{"formula": "Hg3ZnSe4", "sg": "I-42m", "case": "Tl substituting for Hg (site 2 of 2), 1 in 12", "xc": "hybrid DFT (HSE06)", "theoretical HOMO-LUMO energy gap ΔEHL [eV]": 0.000}
{"formula": "K2RuF2Cl4", "sg": "C2/m", "case": "Cs substituting for K, 1 in 8", "xc": "hybrid DFT (HSE06)", "theoretical HOMO-LUMO energy gap ΔEHL [eV]": 2.228, "total magnetic moment per cell [μB]": 8, "max. atomic spin moment ms [μB]": 1.346}